Relaxed structures from a DFT study of interstitial Pt in MgZn7Se8 (F-43m)

They can include metastable forms and reference structures, such as a clean host or a free molecule. Learned potentials proposed many of the starting structures, and made any amorphous part.

A periodic cell (Mg4PtSe32Zn28, charge +3, net moment 1 μB), relaxed in DD-RSH-CAM:
65
Lattice="0 11.4043 0 -11.4043 0 0 0 0 11.4043" pbc="T T T"
Mg -5.723 5.732 0.034
Zn -8.507 8.501 0
Se -10.209 1.445 1.447
Se -4.069 1.438 1.414
Pt -1.425 1.435 1.388
Se -1.432 4.067 1.426
Se -7.168 4.208 1.435
Se -10.006 7.133 1.415
Se -4.205 7.171 1.445
Se -7.137 10.001 1.421
Se -1.429 10.214 1.425
Zn -8.525 5.732 2.818
Zn -5.738 8.52 2.828
Zn -5.686 2.907 2.881
Zn -2.917 5.68 2.892
Zn -11.345 8.599 2.866
Zn -8.599 11.332 2.879
Zn -2.959 11.305 3.135
Zn -11.323 2.952 3.166
Se -7.175 1.45 4.158
Se -1.45 7.174 4.156
Se -9.862 4.342 4.334
Se -4.286 4.276 4.311
Se -7.126 7.119 4.265
Se -4.341 9.862 4.339
Se -9.978 9.969 4.32
Se -1.437 1.421 4.377
Mg -5.746 0.042 5.692
Zn -8.508 2.828 5.715
Zn -5.723 5.716 5.722
Mg -0.028 5.76 5.688
Zn -8.527 8.527 5.719
Zn -2.829 8.501 5.715
Zn -2.913 2.909 5.798
Zn -11.355 11.345 5.795
Se -9.944 1.421 7.14
Se -7.126 4.265 7.118
Se -9.944 7.13 7.131
Se -4.269 7.125 7.116
Se -1.422 9.939 7.148
Se -7.123 9.951 7.123
Se -4.276 1.445 7.179
Se -1.439 4.283 7.161
Zn -11.344 2.904 8.501
Zn -8.523 5.715 8.524
Zn -2.821 5.772 8.539
Zn -11.399 8.469 8.536
Zn -5.717 8.527 8.522
Zn -2.901 11.338 8.509
Zn -8.471 11.401 8.524
Zn -5.775 2.826 8.551
Se -4.354 4.365 9.839
Se -9.818 9.827 9.823
Se -1.445 1.455 9.928
Se -9.966 4.296 9.944
Se -7.131 7.134 9.943
Se -4.295 9.967 9.951
Se -7.139 1.42 10.053
Se -1.418 7.133 10.053
Zn -2.998 2.987 11.125
Mg -11.243 11.266 11.103
Zn -8.615 2.884 11.374
Zn -11.362 5.661 11.384
Zn -2.886 8.604 11.37
Zn -5.681 11.353 11.381

A periodic cell (Mg4PtSe32Zn28, charge +2, net moment 2 μB), relaxed in DD-RSH-CAM with forces of up to 0.10 eV/Å left:
65
Lattice="0 11.4043 0 -11.4043 0 0 0 0 11.4043" pbc="T T T"
Se -4.26 1.446 1.297
Se -9.927 1.462 1.423
Se -7.161 4.318 1.381
Se -1.389 4.314 1.385
Se -9.963 7.142 1.405
Se -4.24 7.18 1.422
Se -1.383 9.945 1.381
Se -7.164 9.944 1.468
Zn -8.587 0.001 2.844
Zn -11.309 2.932 2.767
Zn -5.946 2.878 2.822
Zn -8.56 5.731 2.834
Zn -2.772 5.796 2.767
Zn -11.374 8.545 2.834
Zn -5.702 8.52 2.843
Zn -2.826 11.157 2.821
Pt -3.384 2.312 3.387
Se -9.927 4.276 4.237
Se -1.427 7.178 4.237
Se -7.198 1.438 4.261
Se -1.295 1.443 4.256
Se -4.26 4.402 4.253
Se -7.127 7.121 4.268
Se -4.265 9.908 4.262
Se -9.985 9.978 4.268
Mg -5.665 0.038 5.662
Zn -8.587 2.855 5.698
Mg -11.358 5.749 5.664
Zn -2.847 8.519 5.698
Zn -8.53 8.576 5.707
Zn -2.826 2.879 5.946
Zn -5.852 5.772 5.85
Zn -11.332 11.252 5.851
Se -9.985 1.431 7.125
Se -4.271 7.121 7.125
Se -9.93 7.177 7.137
Se -7.114 9.992 7.112
Se -4.265 1.438 7.195
Se -7.164 4.231 7.159
Se -1.383 4.318 7.159
Se -1.472 9.943 7.16
Zn -5.71 8.575 8.528
Zn -8.531 11.397 8.528
Zn -2.847 0.001 8.584
Zn -11.375 2.865 8.558
Zn -5.702 2.856 8.584
Zn -8.557 5.73 8.553
Zn -2.836 5.732 8.558
Zn -11.377 8.55 8.553
Se -1.427 1.462 9.925
Se -4.241 4.277 9.924
Se -7.142 7.177 9.926
Se -9.93 9.966 9.926
Se -7.127 1.431 9.982
Se -9.963 4.294 9.96
Se -1.407 7.143 9.96
Se -4.27 9.978 9.982
Zn -2.773 2.931 11.307
Zn -5.852 11.253 11.33
Mg -11.357 0.035 11.354
Zn -8.56 2.866 11.372
Zn -11.371 5.734 11.368
Mg -5.668 5.75 11.354
Zn -2.836 8.546 11.372
Zn -8.557 8.55 11.374

A periodic cell (Mg4PtSe32Zn28, charge +1, net moment 1 μB), relaxed in DD-RSH-CAM with forces of up to 0.12 eV/Å left:
65
Lattice="0 11.4043 0 -11.4043 0 0 0 0 11.4043" pbc="T T T"
Mg -0.043 0.054 0.045
Se -1.583 4.516 1.259
Se -9.818 1.404 1.401
Se -4.369 1.402 1.423
Se -7.151 4.28 1.445
Se -9.983 7.133 1.436
Se -4.306 7.206 1.437
Se -1.467 9.948 1.446
Se -7.137 9.951 1.409
Pt -1.944 2.522 2.464
Zn -8.512 5.75 2.843
Zn -0.033 8.543 2.844
Zn -2.942 11.287 2.834
Zn -10.977 2.825 2.914
Zn -5.755 2.871 2.873
Zn -2.973 5.795 2.893
Zn -5.744 8.56 2.863
Zn -8.489 11.363 2.868
Se -1.477 7.16 4.25
Se -9.96 9.947 4.238
Se -7.164 1.452 4.275
Se -9.87 4.336 4.336
Se -4.328 4.295 4.293
Se -7.135 7.149 4.299
Se -4.311 9.932 4.289
Se -1.568 1.279 4.471
Mg -5.733 0.003 5.734
Zn -5.729 5.726 5.728
Mg -0.051 5.724 5.717
Zn -8.574 8.542 5.725
Zn -2.868 8.55 5.714
Zn -8.512 2.848 5.76
Zn -2.955 2.889 5.779
Zn -11.28 11.302 5.76
Se -9.979 1.438 7.137
Se -4.287 7.138 7.139
Se -1.436 9.984 7.116
Se -4.301 1.443 7.192
Se -7.134 4.303 7.153
Se -1.474 4.255 7.154
Se -9.997 7.164 7.161
Se -7.19 9.956 7.164
Zn -0.034 2.846 8.54
Zn -8.578 5.725 8.543
Zn -5.733 8.553 8.549
Zn -2.865 11.396 8.543
Zn -5.738 2.859 8.559
Zn -2.863 5.711 8.552
Zn -0.023 8.575 8.568
Zn -8.587 11.389 8.575
Se -1.473 1.448 9.938
Se -9.961 4.241 9.945
Se -4.303 4.285 9.937
Se -7.194 7.17 9.948
Se -7.128 1.412 9.958
Se -1.436 7.13 9.976
Se -10.013 9.986 9.984
Se -4.275 9.963 9.957
Zn -2.963 2.805 11.291
Zn -11.281 5.766 11.291
Zn -5.748 11.339 11.35
Zn -8.486 2.873 11.368
Mg -5.73 5.745 11.396
Zn -8.596 8.568 11.389
Zn -2.861 8.553 11.396

A periodic cell (Mg4PtSe32Zn28), relaxed in DD-RSH-CAM:
65
Lattice="0 11.4043 0 -11.4043 0 0 0 0 11.4043" pbc="T T T"
Mg -0.064 0.112 0.102
Se -1.58 4.499 1.218
Se -9.814 1.442 1.442
Se -4.403 1.402 1.404
Se -7.149 4.289 1.446
Se -9.991 7.129 1.422
Se -4.302 7.194 1.446
Se -7.142 9.949 1.403
Se -1.476 9.938 1.442
Pt -1.915 2.469 2.472
Zn -2.914 5.742 2.849
Zn -8.52 5.755 2.838
Zn -0.037 8.539 2.84
Zn -2.924 11.356 2.811
Zn -5.739 2.87 2.868
Zn -5.738 8.558 2.857
Zn -8.487 11.373 2.862
Zn -11.039 2.882 2.95
Se -9.952 9.942 4.235
Se -7.153 1.452 4.281
Se -4.308 4.293 4.286
Se -7.132 7.147 4.296
Se -1.48 7.156 4.251
Se -4.307 9.938 4.258
Se -9.848 4.354 4.36
Se -1.588 1.213 4.507
Zn -2.913 2.86 5.741
Zn -5.713 5.715 5.713
Mg -0.045 5.734 5.726
Zn -8.569 8.542 5.723
Zn -2.875 8.566 5.696
Zn -11.309 11.309 5.727
Mg -5.712 11.398 5.727
Zn -8.513 2.839 5.763
Se -9.986 1.427 7.13
Se -7.131 4.304 7.147
Se -4.286 7.138 7.132
Se -1.434 9.972 7.123
Se -4.301 1.452 7.187
Se -1.476 4.259 7.152
Se -9.993 7.181 7.177
Se -7.19 9.962 7.167
Zn -0.037 2.842 8.538
Zn -8.573 5.723 8.542
Zn -5.731 8.549 8.544
Zn -2.866 11.398 8.533
Zn -5.736 2.859 8.558
Zn -2.874 5.7 8.562
Zn -0.03 8.593 8.59
Zn -8.605 11.387 8.58
Se -7.141 1.412 9.948
Se -1.484 1.451 9.933
Se -9.956 4.241 9.94
Se -4.308 4.266 9.934
Se -1.435 7.13 9.966
Se -7.195 7.175 9.953
Se -10.035 10.016 10.015
Se -4.278 9.961 9.953
Zn -11.317 5.726 11.309
Zn -5.752 11.348 11.345
Zn -2.929 2.819 11.357
Zn -8.489 2.869 11.378
Mg -5.715 5.739 11.388
Zn -2.865 8.538 11.395
Zn -8.61 8.577 11.389

A periodic cell (Mg4PtSe32Zn28, charge -1, net moment 1 μB), relaxed in DD-RSH-CAM:
65
Lattice="0 11.4043 0 -11.4043 0 0 0 0 11.4043" pbc="T T T"
Mg -0.412 0.426 0.409
Se -4.455 1.385 1.384
Se -7.143 4.281 1.443
Se -1.399 4.466 1.397
Se -9.931 7.114 1.404
Se -4.284 7.15 1.448
Se -1.436 9.763 1.432
Se -7.12 9.924 1.402
Se -9.757 1.442 1.46
Pt -1.971 2.04 1.967
Zn -5.732 2.842 2.839
Zn -8.531 5.713 2.843
Zn -2.852 5.736 2.848
Zn -2.815 11.26 2.811
Zn -11.219 2.826 2.868
Zn -11.366 8.474 2.854
Zn -5.708 8.543 2.851
Zn -8.468 11.356 2.862
Se -7.145 1.45 4.281
Se -9.921 4.297 4.293
Se -4.258 4.255 4.254
Se -7.117 7.124 4.29
Se -1.452 7.151 4.279
Se -9.943 9.943 4.257
Se -4.273 9.946 4.268
Se -1.388 1.385 4.451
Zn -8.539 2.847 5.715
Zn -2.844 2.842 5.728
Mg -11.396 5.74 5.73
Zn -5.678 5.674 5.674
Zn -8.543 8.538 5.721
Zn -2.856 8.544 5.701
Zn -11.34 11.335 5.742
Mg -5.725 11.392 5.722
Se -9.931 1.406 7.118
Se -4.284 1.45 7.142
Se -7.123 4.294 7.119
Se -1.447 4.281 7.139
Se -4.293 7.124 7.112
Se -1.407 9.923 7.115
Se -9.962 7.197 7.199
Se -7.191 9.962 7.187
Zn -5.718 2.847 8.536
Zn -11.373 2.854 8.476
Zn -8.549 5.715 8.545
Zn -2.847 5.713 8.527
Zn -5.725 8.538 8.538
Zn -2.865 11.355 8.465
Zn -11.366 8.642 8.648
Zn -8.643 11.355 8.638
Se -1.462 1.441 9.752
Se -7.123 1.407 9.926
Se -9.95 4.251 9.946
Se -4.296 4.297 9.917
Se -1.409 7.115 9.927
Se -4.262 9.943 9.94
Se -7.203 7.196 9.957
Se -10.134 10.133 10.129
Zn -2.87 2.825 11.214
Zn -11.345 5.728 11.34
Zn -5.747 11.336 11.336
Zn -8.48 2.854 11.37
Mg -5.734 5.74 11.391
Zn -2.859 8.474 11.363
Zn -8.652 8.642 11.362

A periodic cell (Mg4PtSe32Zn28, charge -2), relaxed in DD-RSH-CAM:
65
Lattice="0 11.4043 0 -11.4043 0 0 0 0 11.4043" pbc="T T T"
Mg -0.497 0.486 0.493
Se -9.7 1.388 1.434
Se -4.541 1.438 1.354
Se -7.158 4.301 1.441
Se -1.443 4.542 1.442
Se -9.911 7.111 1.41
Se -1.371 9.661 1.368
Se -7.131 9.897 1.412
Se -4.317 7.155 1.45
Pt -1.933 2.074 1.927
Zn -2.684 11.305 2.682
Zn -11.201 2.761 2.831
Zn -5.768 2.847 2.838
Zn -8.52 5.727 2.854
Zn -2.879 5.779 2.876
Zn -11.356 8.445 2.871
Zn -5.687 8.572 2.867
Zn -8.457 11.338 2.881
Se -4.201 10.003 4.197
Se -7.148 1.443 4.302
Se -9.916 4.283 4.266
Se -4.273 4.254 4.269
Se -7.107 7.143 4.299
Se -1.454 7.155 4.314
Se -9.967 9.953 4.283
Se -1.357 1.44 4.533
Zn -8.542 2.854 5.713
Mg -11.39 5.714 5.717
Zn -5.686 5.675 5.682
Zn -8.554 8.544 5.723
Zn -2.871 8.572 5.683
Mg -5.691 11.376 5.688
Zn -2.843 2.846 5.762
Zn -11.369 11.365 5.791
Se -9.905 1.413 7.133
Se -4.304 1.443 7.145
Se -7.133 4.302 7.129
Se -4.301 7.142 7.104
Se -1.416 9.899 7.125
Se -1.445 4.299 7.153
Se -9.96 7.178 7.193
Se -7.171 9.959 7.167
Zn -11.376 2.848 8.473
Zn -5.716 2.854 8.537
Zn -2.857 5.724 8.516
Zn -5.726 8.543 8.55
Zn -2.885 11.334 8.453
Zn -8.571 5.701 8.567
Zn -11.359 8.631 8.647
Zn -8.631 11.34 8.626
Se -1.437 1.384 9.695
Se -7.138 1.413 9.898
Se -4.27 4.281 9.913
Se -1.415 7.111 9.907
Se -9.979 4.255 9.976
Se -7.196 7.178 9.955
Se -4.288 9.953 9.964
Se -10.115 10.116 10.112
Zn -2.84 2.751 11.195
Zn -8.474 2.848 11.371
Zn -11.389 5.744 11.385
Mg -5.72 5.715 11.386
Zn -2.875 8.445 11.353
Zn -8.65 8.629 11.355
Zn -5.8 11.365 11.365

A periodic cell (Mg4PtSe32Zn28, charge +2), relaxed in DD-RSH-CAM:
65
Lattice="0 11.4043 0 -11.4043 0 0 0 0 11.4043" pbc="T T T"
Zn -8.592 2.846 0.075
Mg -5.673 5.653 0.107
Se -7.12 9.978 1.306
Se -4.199 1.364 1.369
Se -10.023 7.184 1.376
Se -4.253 7.19 1.449
Se -1.43 9.944 1.45
Se -9.943 1.405 1.466
Se -1.421 4.281 1.461
Se -7.139 4.236 1.727
Zn -11.337 2.85 2.813
Zn -2.932 5.697 2.82
Zn -5.605 8.737 2.773
Zn -8.635 11.205 2.782
Zn -2.743 0.03 2.857
Zn -5.686 2.425 2.878
Zn -8.538 6.092 2.865
Zn -0.086 8.5 2.875
Se -4.105 9.962 4.246
Se -7.16 1.063 4.279
Se -1.411 1.55 4.288
Se -9.676 4.243 4.251
Pt -7.104 4.251 4.291
Se -4.516 4.264 4.289
Se -1.447 7.004 4.268
Se -7.103 7.489 4.279
Se -10.099 9.96 4.287
Zn -0.073 0.019 5.704
Zn -8.546 2.457 5.742
Mg -11.294 5.654 5.721
Zn -5.69 6.085 5.713
Zn -2.756 8.518 5.693
Zn -2.91 2.851 5.762
Zn -8.614 8.724 5.79
Mg -5.609 11.207 5.793
Se -7.109 4.277 6.884
Se -1.444 4.262 7.129
Se -9.949 7.186 7.143
Se -1.419 9.974 7.14
Se -10.041 1.355 7.211
Se -4.251 1.405 7.156
Se -4.207 7.198 7.19
Se -7.15 9.951 7.297
Zn -5.65 2.857 8.49
Zn -8.595 5.705 8.489
Zn -0.027 2.872 8.584
Zn -2.823 5.693 8.575
Zn -0.004 8.558 8.568
Zn -2.834 11.383 8.574
Zn -8.539 0.025 8.658
Zn -5.708 8.512 8.653
Se -1.449 1.45 9.963
Se -7.114 1.553 9.989
Se -9.941 4.274 9.986
Se -4.27 4.262 9.951
Se -7.135 7.004 9.966
Se -1.412 7.123 9.985
Se -9.949 9.939 9.965
Se -4.264 9.973 9.986
Zn -5.698 0.025 11.331
Zn -8.527 8.507 11.326
Zn -2.827 2.877 11.384
Zn -0.01 5.683 11.394
Zn -2.827 8.561 11.398
Mg -0.001 11.388 11.393

A periodic cell (Mg4PtSe32Zn28, charge +1, net moment 1 μB), relaxed in r2SCAN with forces of up to 0.25 eV/Å left:
65
Lattice="0 11.4043 0 -11.4043 0 0 0 0 11.4043" pbc="T T T"
Mg -0.052 0.06 0.054
Se -1.624 4.558 1.238
Se -9.786 1.404 1.402
Se -4.398 1.41 1.431
Se -9.974 7.135 1.426
Se -7.136 9.956 1.415
Se -7.158 4.27 1.456
Se -4.306 7.22 1.453
Se -1.483 9.923 1.452
Pt -1.889 2.506 2.428
Zn -8.516 5.739 2.843
Zn -0.031 8.537 2.844
Zn -2.925 11.318 2.814
Zn -10.965 2.803 2.9
Zn -5.757 2.883 2.888
Zn -2.973 5.806 2.897
Zn -5.745 8.564 2.87
Zn -8.488 11.364 2.877
Se -9.96 9.946 4.246
Se -7.167 1.461 4.267
Se -9.862 4.31 4.313
Se -4.319 4.304 4.297
Se -7.137 7.146 4.295
Se -1.491 7.181 4.251
Se -4.287 9.943 4.256
Se -1.598 1.267 4.498
Mg -5.729 0 5.732
Zn -5.731 5.721 5.724
Mg -0.048 5.715 5.712
Zn -8.573 8.538 5.728
Zn -2.884 8.557 5.72
Zn -8.517 2.843 5.751
Zn -2.956 2.889 5.782
Zn -11.282 11.297 5.763
Se -9.973 1.428 7.136
Se -7.137 4.299 7.148
Se -4.296 7.136 7.139
Se -1.435 9.981 7.119
Se -4.303 1.462 7.203
Se -1.492 4.252 7.172
Se -9.986 7.173 7.169
Se -7.197 9.944 7.174
Zn -0.03 2.845 8.534
Zn -8.578 5.727 8.541
Zn -5.734 8.553 8.548
Zn -2.878 11.394 8.53
Zn -5.742 2.863 8.566
Zn -2.877 5.716 8.56
Zn -0.016 8.58 8.569
Zn -8.578 11.389 8.581
Se -1.485 1.452 9.911
Se -9.964 4.253 9.945
Se -4.277 4.251 9.948
Se -7.196 7.178 9.936
Se -7.123 1.415 9.966
Se -1.433 7.136 9.971
Se -9.999 9.982 9.979
Se -4.279 9.965 9.954
Zn -2.944 2.778 11.32
Zn -11.286 5.771 11.293
Zn -8.485 2.88 11.368
Mg -5.727 5.738 11.398
Zn -2.876 8.546 11.392
Zn -8.584 8.572 11.385
Zn -5.749 11.335 11.354
